First-principles data

1. MoPO5 (C2/c): r2SCAN (remark: doubtful) minimum distance from P to its nearest neighbors 1.523 angstrom